Calculated properties

| formula | symmetry | system | method | remark | result |
|---|---|---|---|---|---|
| C2N2O6S2 | C2/c | at 3 GPa | r²SCAN+D3(BJ) | - | volume per atom 11.2 Å³/atom |
| hafnium vanadium antimonide (HfVSb) | I4/mmm | +1% biaxial strain in the (110) plane | BEEF-vdW | - | density of electronic states g(E) within roughly 0.2 eV on either side of the Fermi level 0.591 states/eV per atom; energy relative to the unstrained structure 3.752 meV per atom; average in-plane normal stress (+ tensile, − compressive) 3.081 GPa |
| CsNa2P | R-3m | on the lattice of CsNa2As | DFT-PBEsol | - | mean nearest-neighbor separation 3.110 Å; average nearest-neighbor distance at the 6-coordinate P site 2.958 Å |
| intermetallic PuRu | Pm3̄m | - | AM05 | doubtful; without LO-TO splitting | highest optical phonon frequency at Γ 126 cm-1 |
| intermetallic Cs₂PdBi₂ | Cmcm | - | revTPSS | - | calculated minimum direct band gap 0.850 eV |
| AuCuIn2Sn4 | P3m1 | - | DFT-PBEsol | doubtful | density of electronic states g(E) within roughly 0.2 eV on either side of the Fermi level 0.378 states/eV per atom |
| Mn3Fe9NiPd2 | Cm | on the lattice of Mn3Fe9Co2Ni | DFT-r2SCAN | - | density of electronic states g(E) within roughly 0.4 eV on either side of the Fermi level 0.747 states/eV per atom; DOS spin polarization near EF -58.34 %; highest spin moment of any atom 3.536 Bohr magnetons |
| intermetallic LuGaSn₂ | P4/nmm | - | PET-OMAD-S (machine-learned potential) | - | G_VRH 21.20 GPa; Hill-averaged Young's modulus 57.24 GPa; elastic modulus C11 87.63 GPa; elastic modulus C12 62.42 GPa; elastic modulus C13 41.48 GPa; elastic modulus C33 106.1 GPa |